* Ge₆As₅P, two-dimensional structure: DFT (r2SCAN) (remark: doubtful: it includes the strain energy of another functional's geometry) ΔHf 0.0 eV/atom
* YCl (space group R-3m): r2SCAN+D3(BJ) ΔHf -1.7 eV/atom
* GeBi₂Te₄ (space group R3m): rVV10 ΔHf -0.2 eV/atom; vs observed: GeBi2Te4 (R-3m): formation enthalpy = -114 kJ/mol
* Cs₂SnGeBrCl₅ (space group Pmmm): PET-OMat-S (machine-learned potential) ΔHf -1.5 eV/atom